Computed values

* YPdAl [Pnma, #62]: r2SCAN bandwidth of hyperbolic dispersion 0.00 eV, chroma C* 4, color coordinate L* 79.8, colour coordinate a* 0.00, yellowness (b*) 4, minimum plasma energy over polarizations 2.81 eV
* ZnBe3Te4(331) slab [P-43m, #215]: r2SCAN+rVV10 γ_surf 0.67 J/m²
* Ba2Lu2O5 [Ima2, #46]: r2SCAN crystallographic density D_x 7.31 g/cm^3, energy relative to the most stable decomposition products 36 meV atom⁻¹, cohesive energy 6.36 eV/atom
* FeSi4P4 [P1, #1]: Kwant, on bands from HSE06 with spin-orbit coupling (remark: or more, for an indirect gap, without phonons) zero-bias tunneling resistance 5 log₁₀ of Ω cm²
* Hf3As2 [Pnma, #62]: r2SCAN calculated VBM–CBM gap 0.00 eV
* LaAg4Ga2(010) slab [Cmmm, #65]: r2SCAN γ_surf 0.96 J/m²
* Pd4GaSn [Pmn2_1, #31]: r2SCAN shear elastic modulus 46 GPa, tensile modulus 124 GPa
* Zr4Pd2N [Fd-3m, #227]: r2SCAN current spin polarization P (majority minus minority) 0.00 %, ω_p,min over all directions 2.04 eV, maximum plasma frequency over all directions 2.04 eV, product of bulk resistivity and electron mean free path 26.2 10⁻¹⁶ Ω m², ρλ figure of merit along the optimum axis 26.2 10⁻¹⁶ Ω m², ρλ figure of merit along the least favorable axis 26.2 10⁻¹⁶ Ω m²
* Gd2Mn2C3 [C2/m, #12]: r2SCAN (remark: the magnetic order is undecided) net magnetization 0.00 Bohr magnetons per atom
* LaNi4In6 [I-42m, #121]: r2SCAN formation energy per atom -0.35 eV/atom
* Bi2O3 [P-421c]: r2SCAN+rVV10 formation energy per atom -1.33 eV/atom; vs measured: Bi2O3 (P21/c): formation enthalpy = -577 kJ/mol, or -1.196 eV/atom (298 K)
* Sr2InF7 [P2_1/c, #14]: r2SCAN calculated min. direct gap 6.04 eV
* Hf5Al2C3 [R-3m, #166]: r2SCAN shear elastic modulus 124 GPa, tensile modulus 294 GPa
* CuPt-ordered Ga0.5Al0.5As(11-20) slab [R3m, #160]: r2SCAN γ_surf 0.79 J/m²
* 3R-CaSi2 [R-3m]: Meep, on r2SCAN polarization extinction ratio (PER) of the wire grid at 365 nm 35.4 dB, optical transmission through the wire-grid polarizer (WGP) at 365 nm 64 %
* Sr3As4 [Fdd2]: r2SCAN crystallographic density D_x 4.64 g/cm^3, energy relative to the most stable decomposition products -13 meV atom⁻¹, cohesive energy 3.56 eV/atom